Calculated properties

gas-phase oxidative addition Cu(hfac) + SiH2Cl2 → Cu(SiH2Cl)(hfac)Cl, hfac: hexafluoroacetylacetonate; PBE0-D3(BJ)//ωB97X-D3(BJ) (remark: the same calculation in ωB97M-V missed its lab check on transition metals' reaction enthalpies; a species has a lower, rearranged form; a species is a high-lying triplet, not what would really form); enthalpy change of the reaction at 298 K 141.4 kJ mol⁻¹
aqueous Al–P oxidation reaction between H2O2 and the Al(OH)2(H2O)–PH2 molecular cluster model of AlP, reactants plus 3 explicit H2O, etchant conc. 1 M, multistep oxidative route; ωB97M-V/SMD//B3LYP-D4 (remark: this method missed its lab check; includes the metal's uptake of water; the metal may hold too few waters); ΔEel(separated reactants → reactant complex) -73.7 kJ mol⁻¹; E(TS1) − E(separated reactants), H transfer -11.0 kJ mol⁻¹; electronic energy of the first intermediate relative to the separated reactants (with the bond whole and no new group other than water on the metal) -78.2 kJ/mol; ΔEel(TS2, Al–O formation) vs. separated reactants -72.3 kJ mol⁻¹; second-intermediate electronic energy (bond not yet cleaved, incoming non-water group coordinated to the metal, zero at infinitely separated reactants) -90.8 kJ mol⁻¹; TS3 electronic energy relative to the sum of the isolated reactant energies (2-fold H transfer) -64.0 kJ mol⁻¹
reaction Mo(acac)3* → Mo(CH3C(O)CC(CH3)O)(acac)2* + H* on Mo(110) precovered with 4.6 CH3 per nm², 1.75 nm² cell, acac: acetylacetonate; harmonic transition-state theory on rev-vdW-DF2 (remark: this method missed its lab check on clean surfaces' barriers; may be too fast, as any rise to the separated fragments isn't counted); log₁₀ of the forward rate constant kf (s⁻¹) at 200 °C 8.0; log₁₀ of the forward rate constant kf (s⁻¹) at 300 °C 9.0; log₁₀ of the forward rate constant kf (s⁻¹) at 400 °C 9.6
As vacancy near the heterointerface of In0.5Ga0.5P grown pseudomorphically on GaAs(001), distance from interface 1 into GaAs = 2.1 Å, 4 bonds to Ga; TASK (remark: one site in one model; one charge is only metastable; the same calculation in HSE06 missed its lab check); energy of the +3/+2 transition level relative to the valence-band edge of GaAs -0.08 eV; energy of the +3/+1 transition level relative to the valence-band edge of GaAs -0.26 eV; energy of the +2/+1 transition level relative to the valence-band edge of GaAs -0.44 eV
reaction AlCpI* → AlI* + (Cp)* on Al/Cu-terminated η2-CuAl(001) (axes b < c < a); rev-vdW-DF2 (remark: the saddle has no imaginary mode on a rigid slab); Al-C separation at the saddle point for the dissociating bond 3.12 Å; ZPE difference between transition state and initial state -0.08 eV
amorphous In-Ga-Zn-O (In:Ga:Zn = 4:2:3), O atom (neighbours Ga at 1.87 Å (which has 4 O), In at 2.13 Å (4 O), In at 2.28 Å (6 O), In at 2.40 Å (6 O); H at 2.15 Å; 2.15 Å from the defect) at an O vacancy with one H 2.2 Å away (charge -1; as H on metal; the missing O was bonded to 2 In and 2 Ga; the metals nearest to the vacant site are In at 1.5 Å, Zn at 1.7 Å, In at 2.3 Å, Ga at 2.8 Å and Ga at 3.7 Å); HSE06 on r2SCAN geometries (remark: such values missed their lab check; a learned potential made the glass; metals trap two of the electrons, and in HSE06 such forms are almost never as stable as charge +1); ¹⁷O quadrupole coupling C_Q (eQV_zz/h) 3.65 MHz; electric field gradient asymmetry parameter 0.83
Si2N2O (space group Cmc21), C on N's site next to C on N's site, in its lowest form at each charge; HSE06 (remark: not checked against measurements); relaxation volume in charge state 0 9.8 Å³
gas-phase ligand-exchange intermediate (reactants Ta(CH3)3Cl2 + Zn(C2H5)2, products Ta(C2H5)(CH3)2Cl2 + Zn(C2H5)(CH3)), S = 0, old bonds retained and new bonds formed, not on the reaction path; PW6B95-D3(BJ)//ωB97X-D3(BJ) (remark: not checked against measurements); enthalpy minus the summed enthalpies of the isolated reactants, all at 298 K 8.0 kJ mol⁻¹
MoSi2, large single-layer 2D island on the (110) terrace, C11b structure, unreconstructed, equilibrium island shape at 0 K built from the [1-10], [1-11], [3-31] and [001] step energies; LDA on rescaled PBEsol geometries (remark: the same calculation in r2SCAN+rVV10 missed its lab check; not converged with the slab's thickness or the k-mesh); island shape anisotropy (largest width over smallest width) 3.97; relative contribution of step edges parallel to [1-10] to the island perimeter 75 %; relative contribution of step edges parallel to [1-11] to the island perimeter 25 %; relative contribution of step edges parallel to [3-31] to the island perimeter 0.0 %; relative contribution of step edges parallel to [001] to the island perimeter 0.0 %
β-Ga2O3(001) capped with amorphous SiO2, O atom (bonded to 1 Si at 1.65 Å and 2 Ga at 1.96 to 2.11 Å; 0.1 Å into the amorphous SiO2 from the interface) in a stack; HSE06 (remark: one small model of the interface); ground-state IAO charge of O -0.80 e
α-cristobalite SiO2(101) with 4.9 single silanols per nm², reaction O-Mn(C5H5)* + H2 → O-MnH* + CpH (co-reactant's ligand exchange; following O-H* + MnCp2 → O-Mn(C5H5)* + CpH; the grafted Mn is bonded to one O and one OH of the surface), 1.63 nm² cell; r2SCAN+rVV10 (remark: the reference surface isn't in its lowest form; the reference surface relaxed to a lower form); d(H–C) at the TS (bond formed) 1.36 Å; d(Mn–H) at the TS (bond formed) 1.82 Å; transition-state interatomic distance of the H–H bond broken in the reaction 1.12 Å; TS bond length r(Mn–C), shortest of 5 bonds broken in the reaction 2.35 Å; length of the longest of 5 scissile Mn–C bonds in the TS geometry 3.12 Å; lower bound on the TS imaginary frequency 958 cm-1
chlorinated rutile TiO2(110), with 2.6 terminal Cl and 2.6 bridging Cl per nm², etch step *TiCl2 + *O + HF(g) + H2O(g) → *TiCl2-F + *O-H + H2O(g), where F is shared with Ti (HF splitting its H-F bond over TiCl2 and O, with H2O as the proton's relay), at a site where one Ti atom starts bonded to O at 1.83, O at 1.84, O at 1.96, O at 2.01, Cl at 2.47, Cl at 2.50 Å, 1.15 nm² cell; RPBE//r2SCAN+rVV10 (remark: not checked against measurements; a barrierless path may exist; a higher saddle may lie on the way; includes the strain of a crowded layer; other bonds change too; sensitive to the slab's thickness; the barrier may be largely the molecule's release from another site; the saddle covers only a later part of the step); overall activation barrier including product desorption (maximum energy increase from any state to a subsequent one) 0.88 eV
wurtzite GaN (space group No. 186), O_N-Va_N pair, net charge +1, electron spin 1/2, roughly Cs local symmetry; PBEsol on HSE06 geometries; net unpaired spin on all gallium atoms combined 0.61 electrons; net unpaired spin on all nitrogen atoms combined 0.32 electrons; net unpaired spin on all oxygen atoms combined 0.07 electrons
an O vacancy near the interface of SiO2 on the polar faces of GaN, 6.1 Å into the amorphous SiO2 from interface 1, the Ga face, (0001), of GaN against SiO2, total charge 0, reaction: Si-Si + a free H atom → Si• + H-Si, or a bridge of H; HSE06 (remark: one path at one site in one model; not checked against measurements); ETS − E(neutral site) − E(free H atom) 0.07 eV; product-state energy relative to the neutral site and a H atom in vacuum -1.95 eV
amorphous In-Ga-Zn-O (In:Ga:Zn = 3:2:1), Ga atom (bonded to 5 O at 1.88 to 2.00 Å), defect-free, melt-quenched sample 8; LAK on r2SCAN geometries (remark: such values missed their lab check; a learned potential made the glass); NQCC C_Q for Ga-71 7.9 MHz
wurtzite BeO (space group No. 186), nickel hopping between interstitial positions, path: the lowest for long-range travel within one plane, charge 0; r2SCAN (remark: a rival form or path lies close; not checked against measurements); pressure derivative of the migration barrier, dE_m/dP 0.1 Å³; biaxial strain sensitivity of the activation energy for migration, (001) plane, tension positive -24 meV/%; min. dE_m/dε over orientations (uniaxial stress ∥ [100], tensile ε > 0) -61 meV/%; max. dE_m/dε over orientations (uniaxial stress ∥ [100], tensile ε > 0) 80 meV/%
Hf(NH2)3I···NH3 precursor complex on the gas-phase protolysis pathway to Hf(NH2)4 + HI, singlet state; ωB97X-D3(BJ); ΔS with respect to the free reactants at 298 K and 1 bar -131.7 J/(mol K); Hirshfeld fragment charge (first reactant) -0.24 e
Si(100)-(2×1), with one H on each dimer atom, surface Si atom (bonded to 4 Si, and to Ni of the adsorbate; 1.1 Å below the adsorbate-free surface's top heavy atom) beside the adsorbed product of the step Si-H* + Ni(acac)2 → Si-Ni(acac)* + Hacac, coverage 0.85 per nm²; PBEsol ΔSCF on r2SCAN+rVV10 geometries (remark: its lab check passed, but had no case like this; the product may have lower forms); Si 2p3/2 binding energy (referenced to the vacuum level of the adsorbate-free surface, calibrated to one measured line) 104.06 eV; Si 2p3/2 CLS relative to the substrate component 0.07 eV
the gas-phase protolysis ScBr3 + CH3CH(CH3)OH → Sc(CH3CH(CH3)O)Br2 + HBr; ωB97M-V//ωB97X-D3(BJ) (remark: this method missed its lab check on transition metals' reaction enthalpies); enthalpy change of the reaction at 298 K 2.5 kJ mol⁻¹; reaction free energy ΔG at 100 °C and 1 bar 6.4 kJ mol⁻¹; reaction free energy ΔG at 200 °C and 1 bar 7.9 kJ mol⁻¹; reaction free energy ΔG at 300 °C and 1 bar 9.4 kJ mol⁻¹; reaction free energy ΔG at 400 °C and 1 bar 10.9 kJ mol⁻¹
wurtzite AlN (space group P63mc), C on N's site next to Sc on Al's site, charge +3, C1 symmetry, local vibrational mode: the only one, mainly a stretch of N-C; PBEsol at r2SCAN's lattice; mode frequency (harmonic) 1158 cm-1
amorphous In-Ga-Zn-O (In:Ga:Zn = 5:1:6), In atom (with a share of the trapped electrons; neighbours O at 2.10, 2.42, 2.48, 2.49 and 2.56 Å; nearest metal Zn at 2.52 Å; 2.66 Å from the defect) at interstitial H (charge -1; as a hydroxyl; nearest metals Zn at 2.3 Å, Zn at 2.6 Å, In at 2.7 Å, In at 2.9 Å and In at 2.9 Å); HSE06 on r2SCAN geometries (remark: such values missed their lab check, which had only other elements; a learned potential made the glass; it may ionize in a larger cell; metals trap two of the electrons, and in HSE06 such forms are almost never as stable as charge +1; includes a lasting rearrangement of the glass); nuclear quadrupole interaction constant C_Q(¹¹⁵In) -555 MHz; electric field gradient asymmetry parameter 0.21
bare Al(111) slab, O atom (bonded to 3 Al of the surface) of reacted Mo(CO)6 (split into C6MoO5 (on Al) and O (on Al)), adsorbed at a surface density of 0.91 × 10¹⁴ per cm²; PBEsol ΔSCF on r2SCAN+rVV10 geometries (remark: its lab check passed, but had no case like this; other products may be lower); O 1s core-level binding energy relative to EF (calibrated against one experimental peak) 531.02 eV
cleavage of (CH3)3CNH2* into CH3C(CH2)(CH3)NH2* and H* on the (0001) face of ruthenium predosed with 1.9 chd per square nanometre, 1.59 nm² cell, chd: 1,3-cyclohexadiene; RPBE//rev-vdW-DF2 (remark: the reactant is unbound in this method, so this means little); forward activation barrier from the adsorbed reactant 1.04 eV
free-standing (112) slab of tetragonal (P42/nmc) HfO2 with 8 cation layers, hkl in the 3.6 × 3.6 × 5.2 Å cell setting, O → 2 F substitution at a coverage of 1 per 36 Å² on each surface; LDA on r2SCAN+rVV10 geometries (remark: not checked against measurements; the bare film is only metastable; it may have no barrier to the lower form; only metastable); formation energy of the F-substituted slab from the clean slab and HF with loss of H2O, per O replaced by 2 F (negative if favourable) -3.224 eV
zincblende GaP (space group No. 216), point defect Si_P, charge -1, atom: Ga with 1 Si at 2.35 Å and 3 P at 2.37 Å, 2.3 Å from the defect; PBEsol ΔSCF on r2SCAN geometries (remark: such values missed their lab check, which had only other elements; one k-point can split like atoms by about 0.3 eV); ΔEB(Ga 2p) relative to the perfect crystal -0.69 eV
N vacancy with added 2 H near the interface of pseudomorphic Al0.25Ga0.75N on GaN(0001), at a depth of 1.6 Å in GaN, measured from interface 1 between its Ga face (0001) and Al0.25Ga0.75N; r2SCAN (remark: one site in one model; a metastable level in HSE06; the passivant doesn't stay bonded at the defect; its depth differs with its charge; the same calculation in HSE06 missed its lab check); energy of the +3/+2 transition level relative to the valence-band edge of GaN 1.62 eV
amorphous InGaO_x (In/Ga = 1/5), O atom (bonded to 3 Ga; 2.75 Å from the defect) (the lower in coupling of 2 such) at an O vacancy with one H 3.2 Å away (charge -1; as H on metal; the missing O was bonded to 3 Ga; the metals nearest to the vacant site are Ga at 1.6 Å, In at 1.8 Å, Ga at 2.1 Å, Ga at 3.1 Å and Ga at 3.4 Å); LAK on r2SCAN geometries (remark: such values missed their lab check; a learned potential made the glass; metals trap two of the electrons, and in HSE06 such forms are almost never as stable as charge +1); ¹⁷O quadrupole coupling C_Q (eQV_zz/h) 4.35 MHz
Ge(100)-(2×1) fully covered by OH–Ge–Ge–H dimers, all oriented the same way within the row, etch step (*Ge)2(*GeH)Ge(OH) + HCl(g) → (*Ge)2GeCl(OH) + *GeH2 (HCl breaking the Ge-Ge dimer bond), at the Ge initially bonded to O at 1.80 Å and to Ge at 2.44, 2.45 and 2.51 Å, breaking its 2.51 Å bond, 1.28 nm² cell; transition-state theory on r2SCAN+rVV10 (remark: this method missed its lab check on barriers; a higher saddle may lie on the way; a lower path may exist; a proton is already shared or passed in the adsorbed state); log10 of the forward rate constant (s⁻¹) at 25 °C, starting from the adsorbed reactant -12.3; log10 of the forward rate constant (s⁻¹) at 250 °C, starting from the adsorbed reactant -1.2; log10 of the forward rate constant (s⁻¹) at 600 °C, starting from the adsorbed reactant 4.7
adsorbate-free Ag(111) surface, ordered monolayer of the phosphonic acid C7H9O3P (R-PO(OH)2 → RPO3H* + ½ H2, R = benzyl), 1-molecule cell, 3.47 molecules/nm²; optB88-vdW on rev-vdW-DF2 geometries (remark: not checked against measurements; noisy by about 0.05 eV); substrate work function before coating 4.82 eV
HI on Al/Rh-terminated RhAl(110) with 4.9 preadsorbed I atoms/nm², 1.01 nm² of surface per periodic cell; rev-vdW-DF2 (remark: an adsorbed state may be short-lived); internal I-H bond length of the adsorbate 1.65 Å
Al(N(CH3)2)3 adsorbed on Al/Ni-terminated NiAl(110) precovered with 12.2 Al per nm², 1.64 nm² of surface per periodic cell; rev-vdW-DF2; work function change upon adsorption, ΔΦ -0.70 eV; highest-frequency harmonic mode of the adsorbate 3012 cm-1
Zn-Hf co-doped h-BN-like AlN (8.33% Zn, 8.33% Hf of cation sites), constrained to be planar, epitaxially strained to the (0001) plane of the wurtzite phase at +1% biaxial strain, single Al40Zn4Hf4N48 SQS; HSE06 on r2SCAN+rVV10 geometries (remark: not checked against measurements); energy above the wurtzite film 291.9 meV per formula unit